Computed values

[HSE06 hybrid DFT] CuCoZnGa (F-43m): formation energy from the elements = -0.2 eV/atom
[r2SCAN+SOC] Na3Sr2CaAsSb2 (Amm2, orthorhombic): formation energy from the elements = -1.0 eV/atom
[r2SCAN meta-GGA] Ti2ZnPb (P4/mmm, tetragonal): formation energy from the elements = -0.1 eV/atom
[DFT (PBEsol)] NaLiZnSe2 (P3m1, trigonal): formation energy from the elements = -1.0 eV/atom